Calculated properties

Crystal	Method	Remark	Segregation energy from its most stable site in bulk Rh (negative if bound) [eV]
P diffusion along the Σ5 (310)[001] symmetric tilt grain boundary in fcc Rh	DFT-PBEsol	the same calculation in r2SCAN missed its lab check	-1.75